kesterite Ag2CdSnS4 | r2SCAN+rVV10 | energy of formation -0.44 eV per atom [observed: Ag2CdSnS4 (phase not stated): formation enthalpy = -383.3 kJ/mol, or -0.4966 eV/atom (298 K)]
BaSrCaH4F2 [I4mm] | DFT-r2SCAN | density 3.38 g/cm³ | energy above competing phases 60 meV/atom | cohesive energy 3.68 eV/atom
Na5TlCo2Hf2V6O24 [C2/c] | DFT-r2SCAN | overpotential of oxygen evolution 0.44 V | free energy of the step from OH to O 1.67 eV | free energy of adsorbed OH 1.14 eV | distance from 1.6 eV of the free energy of the step from OH to O 0.07 eV
Zn5TeS6 [P42/mmc] | r2SCAN+rVV10, with faces that a learned potential relaxed and DFT didn't | formation energy of a 5 nm particle, from slabs that a learned potential relaxed and DFT didn't -0.702 eV per atom
CaMg2F6 [P-31m] | DFT-r2SCAN | bulk modulus 82 GPa
CaBe4SnO7 [P63mc] | r2SCAN+rVV10 | net moment 0.00 μB per atom
Ba4Ru3O10 [Cmce] | DFT-r2SCAN | density 6.69 g/cm³ | energy above competing phases -13 meV/atom | cohesive energy 5.43 eV/atom
Li5NiCu2Sn3 [I-4m2] | DFT-r2SCAN | density 5.49 g/cm³ | energy above competing phases 41 meV/atom | cohesive energy 3.01 eV/atom | states at Fermi level 0.34 per eV per atom